DFT results

Formula & Space group & Case & Theory & Remark & Relaxation energy (charge -2, from the geometry of charge -1) [eV] & Huang Rhys factor (charge -2, from the geometry of charge -1) \\
\hline
tetragonal SrTiO3 & I4/mcm & Au on Ti's site, net spin 0 μB at charge -1 and 1 μB at charge -2 & r2SCAN & one charge is never the lowest (negative U); depends on the cell's size; may include a distortion of the host itself; from an extrapolated curve; such values missed their lab check & 0.99 & 28 \\